We ran r2SCAN+rVV10 on an S atom (in CH3O3S; bonded to 3 O and C) of the adsorbed product of the step OH* + MeSO3H → O3SMe* + H2O on La2O3(0001) (hexagonal, hydroxylated, 10.0 OH/nm²) (areal coverage of 0.83 per square nanometer) (remark: one of several forms of this termination; the surface is metastable, as it has a lower form; the product may have lower forms) and found that its shortest bond length S-O is 1.45 Å, its longest bond length S-O is 1.49 Å, its bond length S-C is 1.77 Å and its height above the adsorbate-free surface's top heavy atom is 1.3 Å. When randomly located niobium vacancy defects (V_Nb) in NbSi2 in P6222 (c = 3.2/100 per lattice site, or 10% relative to Nb sites only) is calculated with GGA-PBEsol, the density is 5.43 g/cm³ and the volume change from the perfect crystal with as many sites (uncertain by 0.5 points or more) is -0.9 %. We ran rev-vdW-DF2 on the reaction AlH3Cl* → AlH3* + Cl* on Cu(111) (remark: this method puts whole depositions too far uphill) and found that its reaction energy (each species adsorbed separately) is 0.42 eV. We ran GGA-PBEsol on an individual Cu atom on the (100) surface of Mo (remark: the same calculation in r2SCAN+rVV10 missed its lab check on barriers) and found that its hopping diffusion barrier in the easiest direction is 0.827 eV and its hopping diffusion barrier in the second easiest direction is 0.881 eV. We ran rev-vdW-DF2 on ruthenium cluster (n = 4) on a monolayer MoSe2 support (best structure from the search, no reaction with the substrate) (remark: the same calculation in r2SCAN+rVV10 missed its lab check; rests on an intact structure that is metastable against reacting with the surface) and found that its energy to split into adsorbed clusters of 2 and 2 atoms is 4.20 eV. When a Ga atom (neighbours O at 1.78, 1.94 and 1.95 Å; H at 1.54 Å; nearest metal Ga at 3.08 Å; 1.54 Å from the defect) at interstitial H (charge -1; as H on metal; nearest metals Ga at 1.5 Å, Ga at 1.9 Å, Ga at 3.1 Å, Ga at 3.6 Å and In at 3.8 Å) in amorphous In-Ga-Zn-O (In:Ga:Zn = 2:3:1) is calculated with HSE06 ΔSCF on r2SCAN geometries (remark: not checked against measurements; a learned potential made the glass; usually not the lowest form at this charge; includes a lasting rearrangement of the glass; without the cell's charged background, about 0.2 eV higher per unit of positive charge), the core-level Ga 2p binding-energy shift (relative to its element's mean in the defect-free film) is -0.12 eV. When the gas-phase dissociative ionization e⁻ + Zn(tBu)2 → Zn(tBu)⁺ + tBu + 2 e⁻ is calculated with B2GP-PLYP-D3(BJ)//ωB97X-D3(BJ) (remark: not checked against measurements), the thermochemical threshold energy at 0 K is 8.89 eV. When the hydrolytic scission of the Si–Si bond of the silicon model cluster SiH2(SiH3)-SiH3 in water with F⁻ assistance (3 extra explicit H2O, [etchant] = 1 M, direct route, no adduct) is calculated with ωB97M-V/SMD//B3LYP-D4 (remark: this method missed its lab check), the Gibbs energy of the reactant complex relative to the separated reactants (25 °C) is 29.8 kJ/mol, the Gibbs energy of the intermediate relative to the separated reactants (with the bond broken and a new group on the center, 25 °C) is 97.4 kJ/mol, the Gibbs energy of the second transition state relative to the separated reactants (H transfer, 25 °C) is 101.5 kJ/mol and the Gibbs energy of the product complex relative to the separated reactants (25 °C) is -40.6 kJ/mol. When diffusion of the Sc vacancy along the Σ5 (210)[001] symmetric tilt grain boundary in L12 Al3Sc is calculated with r²SCAN (remark: not checked against measurements), the migration barrier (along [001]) is 2.15 eV, the migration barrier (along [1-20]) is 2.59 eV, the migration barrier in the easiest direction minus the bulk's is -1.72 eV and the migration barrier in the easiest direction minus the bulk's, plus the segregation energy is -2.04 eV. When an interstitial O2 molecule in amorphous InGaZnO4 (charge -1, as a superoxide ion, with O bonded to Ga at 2.01 Å, Zn at 2.42 Å, and O bonded to Zn at 2.26 Å, In at 2.36 Å) is calculated with r²SCAN (remark: a learned potential made the glass), the O-O bond length is 1.321 Å, the highest harmonic wavenumber of the defect's atoms, with the host held is 1175 cm-1 and the mean Bader charge of that O is -0.41 e. We ran ωB97M-V//r2SCAN+rVV10 on BuNH2 adsorbed on hydroxylated anatase TiO2(001), with 4.7 terminal OH per nm² (molecular adsorbate, areal density 0.78 nm⁻²) (remark: not checked against measurements; the real surface's reconstruction is left out; at best metastable, as a reacted form is lower in r2SCAN+rVV10) and found that its adsorption energy (negative if bound) is -1.26 eV. When the gas-phase dissociative ionization e⁻ + BH(NEt2) → B(NEt2)⁺ + H + 2 e⁻ is calculated with ωB97M-V//ωB97X-D3(BJ) (remark: not checked against measurements), the thermochemical threshold energy at 0 K is 10.87 eV. When In+Nb co-substituted HfO2 with the tetragonal P42/nmc structure (cation-site fractions: 6.25% In, 6.25% Nb) (0 GPa, Hf28In2Nb2O64 quasirandom supercell, single configuration) is calculated with HSE (remark: not checked against measurements; the tetragonal cell is distorted, and is tetragonal only on average), the calculated band gap (counting any defect levels) is 4.82 eV. When a substitutional H on an O site in amorphous indium gallium oxide (In/Ga = 2/1) (Fermi level at the CBM, ½O2 and ½H2 as reference states, averaged over 3 sites with 2 In and 2 Ga as nearest neighbors) is calculated with HSE (remark: a learned potential made the glass; not checked against measurements), the formation energy (charge +1) is 3.25 eV. We ran PBE0-D3(BJ) on gaseous Si(SiH3)(OMe)3 and found that its Si-Si distance (centre to ligand) is 2.338 Å, its Si-O distance (centre to ligand) is 1.632 Å and its intrinsic atomic orbital charge on the central Si is 1.45 e. When the product complex of the gas-phase reaction Mo(N(CH3)2)4 + HOSiH2OSiH2OH → Mo(OSiH2OSiH2OH)(N(CH3)2)3 + HN(CH3)2 (singlet; second reactant: a molecular model of a pair of neighbouring silanols; surface modeled: silica) is calculated with PBE0-D3(BJ)//ωB97X-D3(BJ) (remark: not checked against measurements), the enthalpy at 298 K relative to the separated reactants is -88.9 kJ/mol. We ran scalar-relativistic MP2 on the K + Re system (two neutral atoms in free space) (ΔE = E_pair − ΣE_atom, lowest electronic state identified) (remark: not checked against measurements; lacks spin-orbit coupling, which matters here) and found that its interaction energy (1 Å apart) is 141.3 eV, its interaction energy (1.1 Å apart) is 90.37 eV, its interaction energy (1.2 Å apart) is 59.16 eV, its interaction energy (1.3 Å apart) is 39.36 eV, its interaction energy (1.4 Å apart) is 26.35 eV and its interaction energy (1.5 Å apart) is 17.56 eV. When 2H-phase WSe2 (P63/mmc) with 2% Ta-for-W substitution (dopant concentration 3.2×10²⁰ cm⁻³) (bulk layered host at its undoped r2SCAN+rVV10 lattice constants, regularly spaced neutral dopants, without spin-orbit effects) is calculated with TASK on r2SCAN+rVV10 geometries (remark: the same calculation in HSE06 missed its lab check; the sampled k-points may miss some valleys), the optical effective mass of the holes is 0.848 m_e and the unscreened plasma energy is 0.724 eV. When gaseous IrCp⁻ (quartet, anion of: (cyclopentadienyl)iridium) is calculated with r2SCAN-D4//ωB97X-D3(BJ), the electronic energy of the doublet relative to the quartet is 0.48 eV. We ran GGA-PBEsol on the band of the Si-O stretch of O bonded to two Al and Si (one mode per cell) at the reacting site after the step O-H* + SiCl4 → O-SiCl3* + HCl on hydroxylated α-Al2O3(0001), with 15.3 bridging OH per nm² (1.4 nm² cell) (remark: such values missed their lab check in r2SCAN+rVV10; the product may have lower forms) and found that its harmonic wavenumber is 1004 cm-1. We ran r2SCAN + a Boltzmann size-effect model on Au2ScAl in Fm-3m ((001) top surface, current in that plane and perpendicular to [110], single crystal with fully diffuse surfaces) (remark: not checked against measurements; its bulk resistivity comes from a calculation that missed its lab check; the phonons aren't converged; the lattice has imaginary phonons at 295 K in one or more functionals) and found that its square-wire resistivity at 295 K (5 nm wide) is 65.1 μΩ cm, its square-wire resistivity at 295 K (10 nm wide) is 52.9 μΩ cm and its square-wire resistivity at 295 K (20 nm wide) is 47.3 μΩ cm. When the surface reaction cyclo[C(CHCH3)CHCHCHCH](ads) → cyclo[C(CHCH2)CHCHCHCH](ads) + H(ads) on Ir(211) is calculated with harmonic transition-state theory on RPBE//rev-vdW-DF2, the log10 of the forward rate constant in s⁻¹ (200 °C) is 8.1, the log10 of the forward rate constant in s⁻¹ (300 °C) is 8.8, the log10 of the forward rate constant in s⁻¹ (400 °C) is 9.3, the log10 of the backward rate constant in s⁻¹ (300 °C, per site at unit coverages) is 3.6 and the log10 of the reaction probability per collision from the gas (300 °C) is 0.0. We ran r²SCAN on the 11 O atoms (those within 4 Å of the defect) at interstitial H (charge -1; as H on metal; nearest metals Zn at 1.7 Å, Zn at 1.9 Å, Zn at 2.3 Å, Zn at 2.8 Å and Zn at 3.0 Å) in a-Ga-Zn-O (cation ratio Ga:Zn = 1:1) (remark: not checked against measurements; a learned potential made the glass; usually not the lowest form at this charge; includes a lasting rearrangement of the glass; without the cell's charged background, about 0.2 eV higher per unit of positive charge) and found that its mean initial-state O 1s binding-energy shift (relative to the same atoms without the defect) is -0.02 eV. When the He + Zr system (two neutral atoms in free space) (ΔE = E_pair − ΣE_atom, lowest electronic state identified) is calculated with scalar-relativistic Hartree-Fock (remark: not checked against measurements), the interaction energy (1.3 Å apart) is 6.585 eV, the interaction energy (1.4 Å apart) is 4.278 eV, the interaction energy (1.5 Å apart) is 2.762 eV, the interaction energy (1.6 Å apart) is 1.782 eV, the interaction energy (1.8 Å apart) is 0.773 eV and the interaction energy (2 Å apart) is 0.388 eV. When polar orthorhombic (Pca21) ZrO2 with Y on 12.5% of the cation sites and F on 6.25% of the anion sites (stress-free, one quasi-random Zr28Y4O60F4 cell, uniform polarization reversal through the tetragonal structure) is calculated with r2SCAN+rVV10 (remark: this method missed its lab check; the tetragonal structure is distorted; real films switch at far lower fields), the intrinsic coercive field from the path's steepest slope (forward) is 13.3 MV/cm and the intrinsic coercive field from the path's steepest slope (backward) is 8.7 MV/cm. When NiAl in Pm-3m (uniaxial tension along [100] superimposed on a constant hydrostatic pressure of 8 GPa, other stress components relaxed, stress and strain relative to the hydrostatic state) is calculated with r²SCAN (remark: past the first instability in r2SCAN), the shortest Ni-Ni distance (among the unstrained crystal's neighbours, at the highest stress) is 2.47 Å, the longest Ni-Ni distance (among the unstrained crystal's neighbours, at the highest stress) is 4.58 Å, the shortest Al-Al distance (among the unstrained crystal's neighbours, at the highest stress) is 2.47 Å, the longest Al-Al distance (among the unstrained crystal's neighbours, at the highest stress) is 4.58 Å, the shortest Ni-Al distance (among the unstrained crystal's neighbours, at the highest stress) is 2.88 Å and the longest Ni-Al distance (among the unstrained crystal's neighbours, at the highest stress) is 2.88 Å. When a substrate-free HfO2 film 8 cation layers thick, cut parallel to the (-101) plane of the monoclinic P21/c crystal (surface loading of 3 HCl for every 35 Å² of each face) is calculated with r2SCAN+rVV10 (remark: not checked against measurements), the effective coordination number in cation layer 1 (counted from the surface, mean of both faces) is 6.4, the effective coordination number in cation layer 2 (counted from the surface, mean of both faces) is 6.8, the effective coordination number in cation layer 3 (counted from the surface, mean of both faces) is 6.7 and the effective coordination number in cation layer 4 (counted from the surface, mean of both faces) is 6.7. When H2O on the unpassivated (111) face of bixbyite-phase Y2O3 (coverage 0.52 per nm², reacted: split into OH (on Y) and H (on O), 1 O-H bond opened) is calculated with RPBE-D3//r2SCAN+rVV10 (remark: other products may be lower), the reactive adsorption energy from the gas (negative if exothermic) is -2.10 eV. When P42/nmc tetragonal Hf0.5Zr0.5O2 containing 6.25% silicon on the metal sites (Hf15Zr15Si2O64 SQS supercell, one configuration, matched to the polar phase's (001) plane at -3% biaxial strain, own lowest-energy orientation) is calculated with HSE06 on r2SCAN+rVV10 geometries (remark: the same calculation in r2SCAN+rVV10 missed its lab check; the tetragonal cell is distorted, and is tetragonal only on average), the energy relative to the polar Pca21 film is -59.8 meV per formula unit. We ran r²SCAN on the point defect Cu_N in Ta4N5 in I4/m (lowest-energy inequivalent site) (remark: not checked against measurements) and found that its solution energy (against bulk Cu and N2) is 3.88 eV. When a P4mm BaTiO3(001) slab between two SrO-terminated SrRuO3(001) electrodes held at the same potential (thickness 17 cation planes, terminated by TiO2, in-plane biaxial strain -2.2%, SrRuO3 in the cubic perovskite structure strained to match the ferroelectric, abrupt junctions, single-domain state) is calculated with r2SCAN+rVV10 (remark: not checked against measurements), the lower principal strain of the electrode to fit the film (positive if tensile) is -1.1 % and the higher principal strain of the electrode to fit the film (positive if tensile) is -1.1 %. We ran a mean-field microkinetic model on rev-vdW-DF2 (worse than guessing on published processes) on thermal ALD of TiAl on Al-terminated γ-TiAl(110) from Ti(N(CH3)2)4, then AlH(CH3)2 (doses: 10 Pa for 2 s then 100 Pa for 10 s, with 5 s purges) (remark: this model missed its lab check; the model has no sink for the precursor's carbon, so any that stays limits growth; some by-products' volatility is assumed; saturation is unsure, as dense layers rebuild the surface; no growth of TiAl, with solid TiN favoured; that may be false, as this functional puts deposition too far uphill) and found that its net Al growth per cycle (100 °C) is 0.00 atoms/nm² and its net Ti growth per cycle (100 °C) is 0.00 atoms/nm².